Computed values

* the gas-phase addition MoO2I2 + SiH4 → Mo(SiH3O)(OH)I2: ωB97X-D3(BJ) reaction entropy at 298 K and 1 bar -111.6 J/(mol K), zero-point contribution to the reaction enthalpy 12.9 kJ/mol
* formation of MoO2Br and SiBrCl3 from MoO2Br2 and SiCl3 via gas-phase abstraction: ωB97X-D3(BJ) reaction entropy at 298 K and 1 bar 8.3 J/(mol K), zero-point contribution to the reaction enthalpy -0.2 kJ/mol